Simulation summary

According to r²SCAN, InAl7As5Bi3 (R3m, #160) has an energy of formation of -0.31 eV per atom. At the SevenNet-0 (machine-learned potential) level, WTa2VC3 (R3m, #160) (remark: without LO-TO splitting) shows a top optical phonon of 612 cm⁻¹.